Relaxed structures from a DFT study of interstitial Cl near the interface of SiO2 on Si3N4

They can include metastable forms and reference structures, such as a clean host or a free molecule. Learned potentials proposed many of the starting structures, and made any amorphous part.

A periodic cell (ClH11N81O75Si97, net moment 1 μB), relaxed in r2SCAN:
265
Lattice="11.3 0 0 0 11.3 0 0.0291 0.0511 25.4063" pbc="T T T"
O 6.321 10.182 0.16
O 8.988 5.888 0.346
N 1.872 6.531 0.338
Si 6.885 8.661 0.261
Si 3.203 9.758 0.312
O 10.514 10.591 0.341
N 10.726 7.861 0.413
Si 9.604 2.182 0.757
O 4.971 5.955 0.788
N 4.192 8.411 0.828
N 1.665 9.294 0.883
Si 1.16 1.938 1.062
Si 6.098 4.827 1.073
N 3.761 11.171 1.096
O 11.033 2.802 1.254
N 8.289 3.069 1.304
Si 3.441 3.838 1.28
Si 5.494 10.937 1.289
Si 9.988 6.63 1.395
N 6.233 1.071 1.62
O 2.556 2.516 1.62
N 5.056 3.537 1.691
N 6.623 7.986 1.84
N 9.206 0.799 1.858
Si 1.552 6.155 1.95
Si 10.602 11.09 1.917
N 11.207 5.552 2.028
Si 7.739 1.584 2.115
N 0.705 0.803 2.243
N 2.696 4.947 2.327
N 7.098 5.29 2.42
Si 5.03 8.446 2.388
Si 1.306 9.195 2.582
Si 5.482 2.193 2.716
Si 8.021 3.898 2.8
N 5.203 10.086 2.812
N 9.139 7.11 2.893
N 10.97 9.732 2.875
Si 3.747 11.037 2.894
Si 7.383 6.932 2.954
H 10.268 9.005 2.966
N 1.495 7.546 3.076
N 7.038 2.573 3.425
Si 10.983 4.608 3.458
H 3.593 6.948 3.485
N 2.387 10.179 3.524
N 4.282 1.29 3.63
N 9.484 3.848 3.733
N 4.405 7.505 3.696
Si 0.713 1.685 3.845
N 0.883 3.419 3.76
Si 2.386 4.243 3.853
H 9.733 1.891 4.111
N 10.459 1.272 4.441
Si 9.654 6.719 4.532
N 11.16 5.996 4.642
N 6.822 7.382 4.586
N 2.422 5.671 4.731
Si 1.343 6.919 4.726
N 1.956 1.136 4.924
N 3.436 3.527 5.001
Si 3.52 1.865 5.119
N 8.433 5.554 5.112
Si 1.893 10.708 5.109
H 7.399 2.466 5.214
Si 5.239 7.211 5.166
Si 9.023 4.019 5.457
N 0.323 10.401 5.672
Si 10.277 0.302 5.779
N 9.266 7.776 5.848
Si 7.784 6.844 5.927
N 8.063 2.703 5.962
Si 3.308 4.989 5.967
N 4.868 5.666 6.026
N 1.849 7.698 6.216
N 3.073 10.136 6.246
N 8.914 10.676 6.276
H 10.849 4.995 6.373
H 5.554 10.672 6.409
N 5.064 8.273 6.565
N 4.177 1.529 6.69
N 10.169 4.296 6.655
Si 3.353 8.517 6.806
Si 9.293 9.078 6.899
Si 4.286 11.124 6.971
N 10.736 0.851 7.309
N 2.275 5.166 7.376
Si 5.795 5.266 7.438
N 7.007 6.548 7.405
Si 0.356 10.635 7.38
Si 7.469 2.481 7.555
N 6.064 3.538 7.652
Si 1.821 6.789 7.747
N 7.697 9.155 7.755
Si 7.982 10.892 7.757
N 6.797 0.863 7.922
Si 6.33 8.13 7.864
N 10.758 9.283 7.955
Si 4.675 2.546 8.094
N 1.631 0.203 8.15
Si 10.25 3.79 8.248
N 0.584 3.154 8.272
N 3.162 7.682 8.331
Si 0.529 1.49 8.412
N 8.926 2.708 8.512
Si 1.955 4.059 8.637
N 4.22 10.836 8.699
N 3.264 3.083 8.886
N 4.903 5.536 8.855
N 0.576 6.946 8.948
Si 5.665 0.366 9.243
N 8.88 11.166 9.197
Si 0.234 8.603 9.308
Si 4.294 7.009 9.448
Si 2.597 10.96 9.439
N 5.615 8.14 9.472
Si 9.403 1.464 9.604
N 10.215 4.851 9.595
H 5.271 4.976 9.616
N 5.1 1.856 9.715
N 1.693 9.541 9.874
N 11.089 1.268 9.976
H 9.362 4.83 10.135
N 1.702 4.823 10.172
Si 0.239 5.734 10.213
N 6.469 10.642 10.302
Si 3.569 2.293 10.425
N 2.417 0.987 10.675
Si 8.054 11.173 10.687
N 10.897 8.685 10.898
Si 5.861 9.136 10.85
N 8.435 1.576 10.999
N 3.855 6.491 11.039
H 8.787 7.051 11.054
Si 0.651 0.858 11.38
Si 2.92 5.017 11.36
Si 1.17 9.21 11.474
N 3.675 3.477 11.714
N 11.157 6.249 11.847
Si 9.966 7.543 11.779
O 7.033 8.737 11.938
N 4.455 9.181 11.91
N 8.704 10.746 12.241
Si 3.758 7.639 12.32
N 0.947 10.674 12.285
N 2.029 8.008 12.407
Si 9.083 1.161 12.508
N 10.783 1.593 12.6
O 2.223 5.409 12.789
O 5.627 4.747 12.913
Si 1.143 6.609 12.945
Si 7.429 9.936 13.011
N 6.083 11.066 13.038
Si 4.55 3.545 13.249
N 9.619 8.169 13.334
Si 4.6 10.252 13.316
H 10.189 8.987 13.53
O 3.256 11.143 13.533
O 5.43 2.251 13.588
O 8.055 1.617 13.705
N 4.659 7.049 13.748
Si 1.696 10.749 13.814
Si 6.022 5.966 13.905
O 7.468 6.76 13.892
Si 6.511 1.141 13.971
Si 0.135 1.898 14.127
O 1.262 3.047 14.128
O 0.826 6.878 14.524
Si 8.416 7.95 14.533
O 0.891 0.555 14.64
O 3.634 3.759 14.616
O 1.527 9.42 14.686
N 7.562 9.445 14.66
N 4.835 9.541 14.893
O 10.308 2.275 15.199
Si 4.516 7.91 15.243
O 6.21 5.155 15.308
Si 2.271 3.286 15.392
O 6.372 0.527 15.483
Si 1.53 8.013 15.467
Si 6.266 10.185 15.637
O 3.049 7.608 15.832
O 9.116 7.775 15.976
O 2.441 1.873 16.229
O 5.637 7.39 16.323
O 1.515 4.354 16.403
Si 6.335 5.957 16.706
Si 10.256 2.026 16.791
O 10.498 5.779 16.802
O 0.822 8.236 16.892
O 8.745 1.586 17.084
O 0.085 0.972 17.243
Si 9.307 6.78 17.235
O 6.111 9.942 17.242
O 7.827 6.092 17.333
Si 1.693 0.908 17.359
Si 0.226 4.671 17.383
O 1.971 10.585 17.467
O 10.6 3.371 17.588
O 5.471 5.104 17.729
Si 1.233 9.262 18.098
O 4.682 2.801 18.449
Si 7.977 1.772 18.485
O 6.831 0.692 18.64
O 7.289 3.238 18.584
Si 5.81 10.774 18.608
O 2.249 1.589 18.724
O 9.688 7.489 18.657
O 11.107 9.698 18.745
O 4.363 0.172 18.785
Si 5.821 3.913 18.752
O 0.661 5.146 18.847
Si 3.802 1.649 19.176
O 2.142 8.433 19.182
Si 9.989 8.831 19.541
O 9.086 1.42 19.601
O 8.561 9.555 19.75
O 6.028 9.84 19.919
O 5.809 4.669 20.173
O 3.86 6.569 20.219
Si 0.758 5.011 20.458
Si 2.534 7.492 20.467
O 3.861 2.078 20.73
O 1.857 3.846 20.698
Si 7.372 9.85 20.827
O 1.317 6.488 20.887
Si 4.87 5.617 21.087
O 10.598 8.733 21.056
Si 8.988 0.976 21.154
O 10.621 4.62 21.18
O 7.671 11.341 21.435
O 10.247 0.057 21.574
Si 3.104 3.255 21.552
O 2.903 8.475 21.718
O 8.956 2.415 21.885
O 4.052 4.516 21.952
O 5.806 6.552 22
O 7.262 8.752 22.011
Si 10.84 9.959 22.122
Si 9.986 3.596 22.318
O 1.118 10.268 22.353
O 11.278 2.781 22.83
O 2.597 2.513 22.876
Si 6.807 7.452 22.882
Si 2.195 9.222 22.953
O 1.702 4.826 23.341
O 8.104 6.578 23.307
O 9.125 4.32 23.5
O 10.127 9.487 23.495
Si 1.313 3.074 23.688
O 1.277 8.162 23.784
O 3.741 6.631 23.976
O 3.213 9.849 24.067
Si 8.291 5.381 24.394
N 6.125 7.84 24.409
Si 2.587 5.597 24.488
H 9.658 1.846 24.756
O 1.33 1.906 24.879
Cl 0.108 4.513 25.032
O 6.891 4.789 25.012
O 3.266 4.269 25.144
Si 4.722 7.226 25.146
Si 9.971 9.279 25.083
Si 1.086 8.014 25.378
O 8.46 8.908 25.396

A periodic cell (ClH11N81O75Si97, charge +1), relaxed in r2SCAN:
265
Lattice="11.3 0 0 0 11.3 0 0.0291 0.0511 25.4063" pbc="T T T"
O 6.336 10.15 0.148
Si 6.89 8.622 0.207
N 1.812 6.465 0.325
Si 3.235 9.764 0.289
O 10.511 10.576 0.333
O 8.912 5.919 0.387
N 10.731 7.866 0.376
Si 9.64 2.227 0.669
O 4.981 5.961 0.848
N 4.194 8.386 0.803
O 11.096 2.917 0.921
N 1.695 9.278 0.88
Si 1.163 1.982 1.048
Si 6.088 4.811 1.123
N 3.794 11.158 1.107
N 8.325 3.08 1.288
Si 3.474 3.81 1.342
Si 5.528 10.914 1.284
Si 9.989 6.593 1.38
N 6.27 1.047 1.624
O 2.551 2.521 1.685
N 9.266 0.847 1.843
N 5.075 3.521 1.783
N 6.658 7.974 1.814
Si 1.532 6.128 1.941
Si 10.623 11.109 1.889
N 11.199 5.509 1.974
Si 7.784 1.586 2.075
N 0.678 0.865 2.227
N 2.703 4.954 2.338
Si 5.048 8.416 2.354
N 7.104 5.275 2.463
Si 1.335 9.186 2.572
Si 5.528 2.154 2.746
Si 8.041 3.881 2.78
N 10.999 9.739 2.844
N 5.228 10.048 2.805
Si 7.407 6.923 2.932
N 9.162 7.095 2.9
Si 3.779 11.013 2.895
H 10.289 9.025 2.962
N 1.496 7.534 3.061
N 7.095 2.541 3.419
Si 10.985 4.62 3.434
H 3.674 6.846 3.434
N 2.402 10.175 3.521
N 4.322 1.254 3.656
N 0.875 3.43 3.748
N 9.488 3.867 3.728
N 4.435 7.467 3.671
Si 0.712 1.696 3.825
Si 2.384 4.242 3.856
H 9.7 1.771 4.014
N 10.467 1.289 4.452
Si 9.689 6.739 4.541
N 11.184 5.998 4.629
N 6.853 7.329 4.592
N 2.439 5.67 4.738
Si 1.368 6.921 4.71
N 1.957 1.143 4.909
N 3.434 3.518 5.002
Si 3.529 1.855 5.114
Si 5.253 7.175 5.15
Si 1.899 10.716 5.094
H 7.417 2.444 5.202
N 8.509 5.56 5.2
Si 9.049 3.975 5.436
N 0.33 10.405 5.669
Si 10.285 0.309 5.777
N 9.284 7.805 5.845
N 8.065 2.697 5.962
Si 3.317 4.977 5.967
N 4.881 5.654 6.031
Si 7.815 6.862 5.956
N 1.858 7.705 6.206
N 3.081 10.146 6.24
H 10.908 4.939 6.33
N 8.921 10.694 6.284
H 5.558 10.654 6.435
N 10.216 4.257 6.629
N 5.071 8.25 6.551
N 4.184 1.531 6.694
Si 3.354 8.527 6.787
Si 9.309 9.1 6.906
Si 4.289 11.13 6.983
N 10.755 0.863 7.3
N 2.283 5.172 7.376
N 7.017 6.557 7.418
Si 0.375 10.643 7.375
Si 5.806 5.268 7.451
Si 7.468 2.486 7.556
N 6.067 3.542 7.656
Si 1.826 6.799 7.738
N 7.706 9.165 7.753
Si 7.987 10.905 7.765
N 6.801 0.871 7.928
Si 6.344 8.137 7.881
N 10.769 9.3 7.957
Si 4.674 2.549 8.099
N 1.641 0.212 8.155
N 0.578 3.172 8.276
Si 10.244 3.806 8.255
N 3.176 7.693 8.319
Si 0.536 1.495 8.415
N 8.928 2.724 8.509
Si 1.965 4.076 8.645
N 4.223 10.842 8.708
N 3.262 3.088 8.89
N 4.907 5.547 8.859
N 0.587 6.959 8.939
N 8.889 11.183 9.201
Si 5.667 0.374 9.254
Si 0.243 8.614 9.31
Si 4.302 7.019 9.458
N 5.62 8.153 9.477
Si 2.604 10.971 9.45
Si 9.403 1.485 9.613
N 10.209 4.887 9.576
H 5.261 4.979 9.622
N 5.099 1.864 9.719
N 1.705 9.544 9.872
N 11.095 1.291 9.974
H 9.361 4.862 10.125
N 1.7 4.832 10.173
Si 0.244 5.754 10.212
N 6.48 10.649 10.301
Si 3.571 2.302 10.438
N 2.416 0.998 10.678
Si 8.06 11.186 10.698
N 10.903 8.695 10.895
Si 5.869 9.148 10.865
N 8.437 1.592 11.001
N 3.854 6.501 11.041
H 8.79 7.067 11.045
Si 0.65 0.873 11.394
Si 2.922 5.024 11.369
Si 1.176 9.217 11.479
N 3.669 3.483 11.724
N 11.159 6.262 11.839
Si 9.964 7.556 11.78
O 7.048 8.752 11.94
N 4.463 9.189 11.916
N 8.71 10.766 12.249
Si 3.764 7.649 12.331
N 0.949 10.684 12.281
N 2.032 8.014 12.404
Si 9.082 1.183 12.518
N 10.787 1.614 12.602
O 2.22 5.415 12.789
O 5.606 4.752 12.933
Si 1.143 6.617 12.946
Si 7.439 9.948 13.024
N 6.09 11.077 13.039
Si 4.532 3.551 13.278
N 9.617 8.176 13.334
Si 4.61 10.261 13.33
H 10.199 8.981 13.547
O 3.26 11.145 13.527
O 5.41 2.252 13.607
O 8.042 1.644 13.698
N 4.658 7.063 13.755
Si 1.7 10.758 13.815
Si 6.016 5.973 13.92
O 7.463 6.765 13.892
Si 6.506 1.153 13.98
Si 0.12 1.91 14.146
O 1.209 3.093 14.191
O 0.825 6.883 14.52
Si 8.417 7.949 14.539
O 0.903 0.573 14.63
O 3.605 3.764 14.634
O 1.519 9.426 14.678
N 7.57 9.45 14.668
N 4.845 9.557 14.907
O 10.259 2.216 15.202
O 6.204 5.168 15.324
Si 4.517 7.926 15.253
Si 2.25 3.299 15.437
O 6.383 0.533 15.489
Si 1.526 8.02 15.466
Si 6.282 10.193 15.657
O 3.047 7.625 15.833
O 9.126 7.768 15.974
O 2.427 1.868 16.236
O 5.642 7.41 16.327
O 1.521 4.353 16.486
Si 6.335 5.976 16.72
Si 10.225 1.999 16.801
O 10.502 5.778 16.819
O 0.806 8.234 16.882
O 8.723 1.558 17.127
O 0.072 0.963 17.247
Si 9.312 6.782 17.244
O 7.827 6.105 17.343
O 6.152 9.952 17.263
Si 1.679 0.896 17.361
Si 0.198 4.658 17.429
O 1.961 10.574 17.461
O 10.566 3.357 17.573
O 5.457 5.144 17.747
Si 1.196 9.266 18.088
O 4.668 2.788 18.339
Si 7.952 1.795 18.52
O 7.258 3.26 18.576
Si 5.825 10.766 18.637
O 6.818 0.707 18.708
O 2.247 1.572 18.723
Si 5.777 3.91 18.726
O 9.702 7.489 18.663
O 11.062 9.729 18.69
O 4.365 0.152 18.763
O 0.546 5.107 18.93
Si 3.817 1.642 19.111
O 2.048 8.419 19.204
Si 9.994 8.843 19.53
O 9.045 1.497 19.663
O 8.556 9.528 19.768
O 6.033 9.838 19.956
O 5.691 4.608 20.177
O 3.763 6.529 20.156
Si 0.703 4.977 20.534
Si 2.473 7.476 20.475
O 3.92 2.125 20.647
O 1.791 3.796 20.74
Si 7.383 9.807 20.862
O 1.288 6.447 20.954
O 10.669 8.78 21.021
Si 4.767 5.604 21.054
Si 8.989 0.974 21.19
O 10.624 4.535 21.349
O 10.31 0.1 21.504
Si 3.101 3.224 21.498
O 7.717 11.283 21.493
O 2.921 8.469 21.702
O 5.662 6.598 21.932
O 8.953 2.371 22.004
O 3.94 4.537 21.967
O 7.28 8.669 22.018
Si 10.913 10.017 22.068
O 1.193 10.328 22.307
Si 10.001 3.508 22.496
O 2.638 2.383 22.778
Si 6.738 7.366 22.843
Si 2.282 9.303 22.923
O 11.249 2.648 23.047
O 7.9 6.309 23.22
Cl 10.673 6.6 23.495
O 10.185 9.601 23.452
Si 1.404 2.863 23.67
O 9.197 4.162 23.76
O 1.503 4.528 23.765
O 1.406 8.29 23.821
O 3.688 6.521 24.007
O 3.3 9.931 24.045
Si 8.274 5.306 24.44
N 6.097 7.784 24.386
Si 2.56 5.462 24.567
H 9.537 1.739 24.729
O 1.525 1.808 24.905
Si 9.965 9.306 25.008
O 6.869 4.728 25.079
Si 4.697 7.163 25.137
O 3.409 4.23 25.205
O 8.459 8.868 25.263
Si 1.13 8.002 25.359

A periodic cell (ClH11N81O75Si97, charge +1), relaxed in r2SCAN:
265
Lattice="11.3 0 0 0 11.3 0 0.0291 0.0511 25.4063" pbc="T T T"
O 8.436 8.857 0.003
O 6.318 10.176 0.155
N 1.864 6.527 0.334
Si 6.887 8.657 0.255
Si 3.206 9.754 0.304
O 10.52 10.592 0.335
O 9.003 5.883 0.351
N 10.728 7.865 0.413
Si 9.592 2.151 0.731
O 4.973 5.95 0.78
N 4.19 8.403 0.823
N 1.666 9.294 0.88
Si 1.195 1.899 1.043
Si 6.105 4.826 1.066
N 3.76 11.168 1.095
O 11.051 2.77 1.214
N 8.302 3.059 1.297
Si 3.454 3.837 1.27
Si 5.495 10.932 1.283
Si 9.987 6.641 1.393
N 6.235 1.065 1.62
O 2.567 2.512 1.607
N 5.065 3.534 1.687
N 6.624 7.982 1.837
N 9.205 0.791 1.85
Si 10.595 11.077 1.911
N 11.214 5.549 2.023
Si 1.569 6.16 1.95
Si 7.74 1.579 2.114
N 0.694 0.81 2.244
N 2.703 4.943 2.318
N 7.105 5.287 2.415
Si 5.029 8.438 2.382
Si 1.307 9.194 2.576
Si 5.486 2.191 2.713
Si 8.027 3.893 2.788
N 5.201 10.078 2.808
Si 7.386 6.93 2.948
N 9.144 7.106 2.898
N 10.971 9.728 2.873
Si 3.751 11.037 2.891
H 10.267 9.004 2.975
N 1.496 7.545 3.071
N 7.045 2.572 3.417
Si 10.985 4.609 3.465
H 3.618 6.911 3.478
N 2.378 10.192 3.514
N 4.284 1.29 3.627
N 0.887 3.421 3.749
N 9.485 3.851 3.727
N 4.407 7.499 3.694
Si 2.394 4.242 3.847
Si 0.712 1.692 3.856
H 9.727 1.887 4.106
N 10.457 1.273 4.436
Si 9.657 6.723 4.54
N 11.165 5.999 4.631
N 6.827 7.362 4.588
N 2.426 5.671 4.724
Si 1.352 6.921 4.725
N 1.958 1.14 4.921
N 3.438 3.526 4.997
Si 3.525 1.865 5.119
N 8.45 5.551 5.137
Si 1.891 10.712 5.109
H 7.391 2.465 5.214
Si 5.24 7.201 5.165
Si 9.025 4.004 5.452
N 0.322 10.401 5.666
Si 10.274 0.301 5.777
N 9.268 7.78 5.849
Si 7.789 6.845 5.94
N 8.059 2.699 5.959
Si 3.306 4.988 5.967
N 4.867 5.665 6.027
N 1.849 7.699 6.211
N 3.077 10.138 6.236
H 10.899 4.939 6.349
N 8.913 10.678 6.276
H 5.556 10.663 6.41
N 10.197 4.265 6.633
N 5.063 8.264 6.564
N 4.182 1.528 6.686
Si 3.35 8.521 6.803
Si 9.294 9.083 6.904
Si 4.29 11.125 6.972
N 10.741 0.856 7.299
N 2.268 5.167 7.369
Si 5.793 5.265 7.445
N 7.005 6.549 7.411
Si 0.357 10.636 7.377
Si 7.466 2.481 7.556
N 6.063 3.539 7.649
Si 1.815 6.792 7.747
N 7.698 9.156 7.753
Si 7.981 10.895 7.76
N 6.795 0.865 7.92
Si 6.334 8.13 7.878
N 10.758 9.287 7.952
N 1.631 0.202 8.146
Si 4.674 2.547 8.096
Si 10.246 3.793 8.248
N 0.58 3.158 8.273
N 3.162 7.685 8.327
Si 0.529 1.489 8.412
N 8.925 2.712 8.507
Si 1.956 4.065 8.639
N 4.218 10.837 8.696
N 3.261 3.084 8.881
N 4.896 5.539 8.855
N 0.573 6.951 8.941
Si 5.663 0.366 9.246
N 8.881 11.171 9.195
Si 0.232 8.606 9.31
Si 2.596 10.964 9.441
Si 4.293 7.012 9.457
N 5.613 8.143 9.475
Si 9.399 1.472 9.608
N 10.208 4.865 9.581
H 5.253 4.973 9.617
N 5.096 1.857 9.712
N 1.694 9.541 9.869
N 11.087 1.273 9.971
H 9.357 4.841 10.124
N 1.698 4.829 10.168
Si 0.235 5.741 10.213
N 6.471 10.641 10.296
Si 3.567 2.297 10.428
N 2.412 0.991 10.668
Si 8.053 11.176 10.691
N 10.896 8.689 10.896
Si 5.86 9.14 10.859
N 8.431 1.581 10.998
N 3.85 6.495 11.041
H 8.784 7.059 11.046
Si 0.646 0.863 11.385
Si 2.916 5.02 11.364
Si 1.17 9.211 11.476
N 3.672 3.481 11.711
N 11.153 6.255 11.841
Si 9.959 7.548 11.779
O 7.036 8.742 11.938
N 4.453 9.185 11.911
N 8.704 10.752 12.242
Si 3.758 7.643 12.327
N 0.949 10.679 12.28
N 2.026 8.008 12.402
Si 9.081 1.167 12.511
N 10.782 1.6 12.597
O 2.215 5.41 12.787
O 5.619 4.752 12.917
Si 1.137 6.612 12.946
Si 7.431 9.94 13.016
N 6.084 11.069 13.034
Si 4.546 3.548 13.254
N 9.612 8.172 13.333
Si 4.6 10.258 13.32
H 10.19 8.983 13.538
O 3.256 11.149 13.526
O 5.425 2.252 13.583
O 8.051 1.625 13.703
N 4.653 7.055 13.751
Si 1.697 10.754 13.814
Si 6.015 5.969 13.912
O 7.461 6.762 13.897
Si 6.508 1.146 13.971
Si 0.13 1.903 14.131
O 1.252 3.055 14.135
O 0.821 6.883 14.522
Si 8.412 7.951 14.537
O 0.889 0.559 14.636
O 3.627 3.76 14.615
O 1.529 9.422 14.678
N 7.56 9.448 14.662
N 4.833 9.548 14.895
O 10.296 2.266 15.199
Si 4.511 7.918 15.247
O 6.197 5.161 15.318
Si 2.266 3.29 15.396
O 6.371 0.532 15.481
Si 1.526 8.018 15.466
Si 6.266 10.19 15.642
O 3.044 7.614 15.835
O 9.12 7.78 15.975
O 2.436 1.876 16.229
O 5.635 7.401 16.325
O 1.516 4.36 16.409
Si 6.332 5.968 16.712
Si 10.25 2.026 16.793
O 10.5 5.788 16.807
O 0.813 8.246 16.888
O 8.742 1.585 17.099
O 0.081 0.975 17.246
Si 9.307 6.786 17.236
O 6.116 9.951 17.246
O 7.827 6.099 17.331
Si 1.69 0.912 17.361
Si 0.223 4.674 17.382
O 1.97 10.589 17.467
O 10.596 3.375 17.583
O 5.47 5.128 17.749
Si 1.225 9.27 18.093
O 4.677 2.805 18.424
Si 7.971 1.783 18.496
O 7.282 3.249 18.588
Si 5.811 10.779 18.613
O 6.83 0.699 18.661
O 2.247 1.593 18.727
Si 5.811 3.917 18.749
O 9.684 7.498 18.659
O 11.102 9.71 18.742
O 4.362 0.176 18.785
O 0.656 5.143 18.853
Si 3.804 1.655 19.162
O 2.126 8.431 19.18
Si 9.986 8.841 19.536
O 9.076 1.448 19.624
O 8.562 9.569 19.755
O 6.024 9.843 19.926
O 5.773 4.643 20.188
O 3.856 6.578 20.215
Si 0.752 5.011 20.459
Si 2.525 7.494 20.461
O 3.875 2.1 20.715
O 1.839 3.838 20.718
Si 7.369 9.855 20.828
O 1.319 6.481 20.9
Si 4.856 5.623 21.086
O 10.601 8.743 21.052
Si 8.976 0.985 21.168
O 10.623 4.61 21.196
Si 3.11 3.262 21.539
O 7.666 11.342 21.451
O 10.241 0.071 21.587
O 2.897 8.478 21.713
O 8.948 2.418 21.922
O 4.013 4.547 21.97
O 5.804 6.547 21.999
O 7.268 8.748 22.01
Si 10.836 9.968 22.116
Si 9.993 3.59 22.331
O 1.113 10.278 22.363
O 2.624 2.513 22.873
O 11.275 2.762 22.859
Si 6.813 7.446 22.871
Si 2.192 9.227 22.944
O 8.107 6.563 23.301
O 1.626 4.81 23.402
O 9.192 4.326 23.549
O 10.124 9.484 23.491
Si 1.328 3.012 23.681
O 1.279 8.161 23.78
O 3.737 6.629 23.972
O 3.213 9.847 24.063
Si 8.306 5.38 24.396
N 6.134 7.832 24.405
Si 2.593 5.593 24.491
H 9.652 1.823 24.73
O 1.356 1.838 24.864
O 6.906 4.784 25.013
O 3.282 4.265 25.132
Cl 0.195 4.451 25.136
Si 4.729 7.222 25.136
Si 9.971 9.28 25.074
Si 1.085 8.017 25.37
